First-principles data

formula	symmetry	case	functional	result
Ag at the Σ3 (112)[1-10] symmetric tilt grain boundary in fcc Ir	-	substituting for Ir, 5.52 solute atoms per nm²	r2SCAN	minimum Ag-Ir internuclear distance 2.71 Å; minimum Ag-Ag distance 2.72 Å; QTAIM (Bader) atomic charge of the Ag solute 0.19 e; segregation-induced normal expansion of the grain boundary, relative to the undecorated boundary 0.09 Å
β-Si₃N₄	P6₃/m, No. 176	Nb_Si, charge 0, spin 1/2, about Cs symmetry, nucleus: N with 2 Si at 1.71 Å and 1 Nb at 2.02 Å, 2.02 Å from the atom with the most spin	DD-PBE0 on HSE06 geometries	isotropic part of the nitrogen-14 hyperfine tensor -1.43 MHz; ¹⁴N anisotropic hyperfine constant b (A∥ = a + 2b) 2.59 MHz; ¹⁴N nuclear quadrupole coupling constant -1.66 MHz; spin density integrated over the atom's Voronoi cell 0.057 electrons